- Hf6MoAl(100) slab in I4/mmm, 4.5 Å thick film: HSEsol (remark: doubtful: it includes the strain energy of another functional's geometry) E_surf 1.9 J/m^2
- MgZn2F6 in P-31m, (10-10) surface, 4.4 Å film: SevenNet-0 (machine-learned potential) E_surf 0.7 J/m^2
- GaO(010) slab in Immm, 9.9 Å thick film: SCAN+rVV10 (remark: doubtful: it includes the strain energy of another functional's geometry) E_surf 0.8 J/m^2
- CoNi(001) slab in C2/m, 7.5 Å thick film: MEAM (force field) E_surf 1.8 J/m^2
- Sc5Ga2N7(100) slab in C2/m, 9.8 Å thick film: DFT (LDA) (remark: doubtful: it includes the strain energy of another functional's geometry) E_surf 1.8 J/m^2
- CdZnSSe(100) slab in Pmn21, 4.0 Å thick film: r2SCAN+D4 E_surf 0.4 J/m^2
- Ti2VCN2(110) slab in I4/mmm, 8.3 Å thick film: DFT-PBEsol E_surf 1.6 J/m^2
- MgCdZnTe3(100) slab in Imm2, 8.9 Å thick film: r2SCAN+D3(BJ)+SOC (remark: doubtful: it includes the strain energy of another functional's geometry) E_surf 0.4 J/m^2
- NiAs-type AlP in P63/mmc, (10-10) surface, 18.6 Å film: rVV10 (remark: doubtful: it includes the strain energy of another functional's geometry) E_surf 1.2 J/m^2
- MgMnAu2 in Fm-3m, (110) surface, 6.8 Å film: DFT-r2SCAN E_surf 1.0 J/m^2
- Zr3Ti2Ag(110) slab in P4/mmm, 6.5 Å thick film: PET-OMat-S (machine-learned potential) E_surf 1.4 J/m^2
- tetragonal zircon BiVO4 in I41/amd, (100) surface, 7.3 Å film: rev-vdW-DF2 (remark: doubtful: it includes the strain energy of another functional's geometry) E_surf 0.5 J/m^2
- Ag2GeS2Te in Imm2, (100) surface, 6.2 Å film: optB88-vdW (remark: doubtful: it includes the strain energy of another functional's geometry) E_surf 0.4 J/m^2
- HfZr2N(100) slab in Cmc21, 8.0 Å thick film: DFT-PBEsol E_surf 2.3 J/m^2
- La2FePdO6(11-20) slab in R-3, 11.3 Å thick film: DFT-PBEsol (remark: not the ground state) E_surf 0.7 J/m^2
- TiNi2Cu(110) slab in P4/mmm, 6.4 Å thick film: DFT-HSE06 (remark: doubtful: it includes the strain energy of another functional's geometry) E_surf 1.8 J/m^2